{"compound": "α-cristobalite SiO2(101) with 4.9 single silanols per nm²", "system": "band of the Hf-Cl stretch of Cl bonded to Hf (mixed with the skeletal bend at Ge bonded to four O; the lower in wavenumber of 2 such; one mode per cell) at the reacting site after the step Ge-O-H* + HfCl4 → Ge-O-HfCl3* + HCl (earlier: GeCl4 binds at O-H and loses Cl as HCl, then H2O replaces the grafted group's Cl with OH, releasing HCl (three times)), 1.6 nm² cell", "method": "r2SCAN+rVV10", "remark": "the product may have lower forms; less sure, as it couples to atoms that were held", "fraction of the band's vibrational character from the assigned motion [%]": 50}